Simulation summary

non-polar orthorhombic (Pbcn) HfO2 with Lu on 3.12% of the cation sites and Nb on 3.12% of the cation sites, stress-free, one quasi-random Hf30LuNbO64 cell by LDA (remark: not checked against measurements) -> smallest of the three pseudocubic lattice parameters 4.884 Å, b_pc (a_pc ≤ b_pc ≤ c_pc) 5.149 Å, max(a_pc, b_pc, c_pc) 5.648 Å
polar orthorhombic (Pca21) Hf0.5Zr0.5O2 with Ga on 6.25% of the cation sites and compensating vacancies on 1.56% of the O sites, clamped to the polar phase's (001) plane at 0% biaxial strain, in its own lowest orientation, one quasi-random Hf15Zr15Ga2O63 cell by LDA (remark: not checked against measurements) -> smallest of the three pseudocubic lattice parameters 4.986 Å, b_pc (a_pc ≤ b_pc ≤ c_pc) 5.012 Å, max(a_pc, b_pc, c_pc) 5.185 Å
monoclinic (P21/c) ZrO2 with La on 6.25% of the cation sites, Si on 3.12% of the cation sites and compensating vacancies on 1.56% of the O sites, stress-free, one quasi-random Zr29La2SiO63 cell by r2SCAN+rVV10 (remark: not checked against measurements; the monoclinic phase is strongly distorted) -> smallest of the three pseudocubic lattice parameters 5.192 Å, b_pc (a_pc ≤ b_pc ≤ c_pc) 5.201 Å, max(a_pc, b_pc, c_pc) 5.376 Å
orthorhombic antipolar Hf₀.₅Zr₀.₅O₂ (space group No. 61, Pbca) containing silicon on 6.25% of its cation sites, 0% biaxial strain relative to the polar phase's (111) plane, lowest-energy orientation for this phase, one Hf₁₅Zr₁₅Si₂O₆₄ SQS cell by GGA-PBEsol (remark: not checked against measurements) -> smallest of the three pseudocubic lattice parameters 5.008 Å, b_pc (a_pc ≤ b_pc ≤ c_pc) 5.048 Å, max(a_pc, b_pc, c_pc) 5.217 Å
tetragonal (P42/nmc) Hf₀.₅Zr₀.₅O₂ with uncompensated O vacancies on 3.12% of the O sites, +2% biaxial strain relative to the polar phase's (111) plane, lowest-energy orientation for this phase, one Hf₁₆Zr₁₆O₆₂ SQS cell by r²SCAN (remark: not checked against measurements; the tetragonal cell is distorted, and is tetragonal only on average) -> smallest of the three pseudocubic lattice parameters 5.098 Å, b_pc (a_pc ≤ b_pc ≤ c_pc) 5.109 Å, max(a_pc, b_pc, c_pc) 5.238 Å
Ti-alloyed polar Pca2₁ Hf₀.₅Zr₀.₅O₂ with Ti on 6.25% of cation sites, +1% biaxial strain relative to the polar phase's (111) plane, lowest-energy orientation for this phase, one Hf₁₅Zr₁₅Ti₂O₆₄ SQS cell by r2SCAN+rVV10 (remark: not checked against measurements) -> smallest of the three pseudocubic lattice parameters 5.036 Å, b_pc (a_pc ≤ b_pc ≤ c_pc) 5.062 Å, max(a_pc, b_pc, c_pc) 5.275 Å
monoclinic (P21/c) ZrO2 with Lu on 6.25% of the cation sites and compensating vacancies on 1.56% of the O sites, clamped to the polar phase's (001) plane at +2% biaxial strain, in its own lowest orientation, one quasi-random Zr30Lu2O63 cell by r2SCAN+rVV10 (remark: not checked against measurements) -> smallest of the three pseudocubic lattice parameters 5.168 Å, b_pc (a_pc ≤ b_pc ≤ c_pc) 5.172 Å, max(a_pc, b_pc, c_pc) 5.380 Å
ZrO₂ in the tetragonal P42/nmc structure with Bi replacing 18.8% of the cations, charge-balanced by vacancies on 4.69% of the O sites, no applied stress, one SQS realization with cell contents Zr₂₆Bi₆O₆₁ by HSE (remark: not checked against measurements; the tetragonal cell is distorted, and is tetragonal only on average) -> smallest of the three pseudocubic lattice parameters 5.163 Å, b_pc (a_pc ≤ b_pc ≤ c_pc) 5.180 Å, max(a_pc, b_pc, c_pc) 5.251 Å